Computed values

| Compound | Symmetry | Case | Theory | Remark | Result |
|---|---|---|---|---|---|
| one Ca adatom on free-standing monolayer 1H-MoS2 with three vacant S columns around one ring | - | transition-state structure for through-plane migration across the sheet | r2SCAN+rVV10 | - | perpendicular distance from the mid-plane of the sheet 2.29 Å; Bader effective charge of Ca, positive for electron loss 1.47 e; Ca magnetic moment (Hirshfeld) 0.07 Bohr magnetons; net spin moment 0.0 Bohr magnetons; minimum Ca–S distance 2.70 Å; minimum Ca–Mo distance 3.01 Å |
| unsupported (111) nanosheet comprising 6 cationic layers of orthorhombic Pca21-Hf0.5Zr0.5O2 | - | polar axis c, Hf and Zr in alternate planes, with 1 × (OH⁻ added on the positive face and H⁺ added on the negative face), doped with 2 N for O and 1 O vacancy per 45 Å² cell, dopants in the outermost cation layer at the polarization's negative face | PBEsol on r2SCAN+rVV10 geometries | the same calculation in r2SCAN+rVV10 missed its lab check; includes a lasting rearrangement of the host | dopant segregation energy with respect to the film centre (negative if favourable) -0.603 eV per N |
| wurtzite gallium nitride | - | F_i-Mn_Ga complex, charge +2, spin 1/2, about Cs symmetry, nucleus: Ga with 4 N at 1.93 to 1.99 Å, 3.19 Å from the atom with the most spin, mean of 2 alike | HSE06 | may be spin-contaminated; the isotropic part lacks core polarization | gallium-69 contact hyperfine constant 49.4 MHz; axial hyperfine coupling constant b of ⁶⁹Ga (with A∥ = a + 2b) 3.83 MHz |
| Ni2Al3 | P-3m1 | Ga migration by the vacancy mechanism, on Al's site, paired with a vacancy of Al, rich limits set by the pure elements or spontaneous vacancies, ignoring other compounds | r2SCAN | this method missed its lab check; an upper bound; diffusion in real samples may be far faster | diffusion activation energy at the equilibrium vacancy concentration under Ni-rich conditions 2.88 eV; diffusion activation energy at the equilibrium vacancy concentration under Al-rich conditions 3.95 eV |
| non-crystalline Zr2Al2O7 | - | one Ne atom | transition-state theory on rev-vdW-DF2 on r2SCAN+rVV10 geometries | not checked against measurements; a learned potential made the glass; uncertain by an order of magnitude or more; a real film may be far more permeable; in some cells counted from a lower form of the glass | log10 of the permeability coefficient in mol/(m·s·Pa) at infinite dilution and 25 °C, median over 5 simulation cells -67.1; log10 of the permeability coefficient in mol/(m·s·Pa) at infinite dilution and 200 °C, median over 5 simulation cells -47.5; log10 of the permeability coefficient in mol/(m·s·Pa) at infinite dilution and 400 °C, median over 5 simulation cells -37.6 |
| amorphous InGaZnO_x (In/Ga/Zn molar ratio 2/1/2) | - | In atom (bonded to 5 O; to 4 O without the defect; 3.89 Å from the defect) at an O vacancy (charge +2; the missing O was bonded to 2 In, 1 Ga and 1 Zn; nearest metals Ga at 1.6 Å, Zn at 2.1 Å, In at 2.6 Å, In at 2.8 Å and Zn at 3.4 Å) | LAK on r2SCAN geometries | such values missed their lab check, which had only other elements; a learned potential made the glass | indium-115 quadrupolar coupling C_Q -358 MHz |
| clean Ru(0001) surface | - | C atom (in C9H15Pt; bonded to H, 2 C and Pt, and to Ru of the surface; C-C 1.46 to 1.48 Å, C-Pt 2.42 Å, C-surface Ru 2.24 Å; one of 2 alike) of the adsorbed product of the step Pt(MeCp)Me3 → C9H15Pt* + H* (Pt(MeCp)Me3 dissociates at a C-H bond of the ring's methyl), adsorbed at a surface density of 0.99 × 10¹⁴ per cm² | r2SCAN ΔSCF on r2SCAN+rVV10 geometries | not checked against measurements; the product may have lower forms | core-level C 1s binding-energy shift (relative to C bonded to H, 2 C and Pt in gaseous Pt(MeCp)Me3, C-C 1.43 Å, C-Pt 2.33 Å, after adding the adsorbate-free surface's work function) -0.30 eV; initial-state part of the C 1s shift (relative to C bonded to H, 2 C and Pt in gaseous Pt(MeCp)Me3, C-C 1.43 Å, C-Pt 2.33 Å, after adding the adsorbate-free surface's work function) 1.93 eV; final-state (screening) part of the C 1s shift (relative to C bonded to H, 2 C and Pt in gaseous Pt(MeCp)Me3, C-C 1.43 Å, C-Pt 2.33 Å, after adding the adsorbate-free surface's work function) -2.23 eV |
| aqueous oxidation of the Si-H bond in Si(OH)3-H by H2O2 with HCl | - | microsolvated with 3 more H2O, 1 mol/L etchant, pre-formed etchant complex, alternative route, oxidation in several steps | DLPNO-CCSD(T)/CBS//B3LYP-D4 plus ωB97M-V/SMD solvation | this method missed its lab check | Gibbs energy of activation at 25 °C taken as the largest increase from the reactants or any preceding minimum 111.5 kJ mol⁻¹ |